First-principles data

crystal & space group & system & method & remark & maximum zone-center phonon frequency (no LO-TO splitting) [cm^-1] \\
\hline
ordered PbS0.5Se0.5 & R-3m & +4.5% biaxial strain parallel to (0001) & DFT (PBEsol) & without LO-TO splitting & 176 \\
NaMgAs & P4/nmm & -1.2% biaxial strain parallel to (001) & SevenNet-0+D3(BJ) (machine-learned potential) & without LO-TO splitting & 286 \\
stumpflite (PtSb) & - & +2% biaxial strain parallel to (11-20) & PET-OMAD-S (machine-learned potential) & without LO-TO splitting & 160 \\
Mg2PbP2 & P-4m2 & - & MACE-MPA-0 (machine-learned potential) & without LO-TO splitting & 247 \\
Mg2HgIn2Ga & Pm & - & MACE-MPA-0 (machine-learned potential) & without LO-TO splitting & 198 \\
TaNbCN & Pmm2 & - & MACE-MPA-0 (machine-learned potential) & without LO-TO splitting & 538 \\
Fe2MnNi & R-3m & - & SevenNet-0 (machine-learned potential) & without LO-TO splitting & 303 \\
ordered Hf0.5Zr0.5 & P-6m2 & - & PET-MAD-S 1.6 (machine-learned potential) & without LO-TO splitting & 135 \\
ordered Mg0.5Zn0.5O & P3m1 & - & optB88-vdW & without LO-TO splitting & 540 \\
TaVO5 & Pmn21 & +0.8% biaxial strain in the (010) plane & DFT (PBE) & without LO-TO splitting & 943 \\
WZr3Si2Ge2 & Pm & - & SevenNet-0 (machine-learned potential) & without LO-TO splitting & 347 \\
HfZr2N3 & Cmcm & - & PET-OMAD-S (machine-learned potential) & without LO-TO splitting & 529 \\